{"compound": "3C-SiC", "space_group": "F-43m", "system": "O on C's site, charge +2, no free-carrier scattering, 1e20 defects/cm³, 300 K, relaxation-time approximation", "method": "r2SCAN + T-matrix and Boltzmann transport", "remark": "this method missed its lab check on dopants that give free carriers; the defect's scattering is probably a little low; may not be converged in the phonon mesh", "phonon frequency at 50% thermal conductivity accumulation [THz]": 3.3, "MFP below which phonons contribute 50% of the lattice thermal conductivity [nm]": 1000}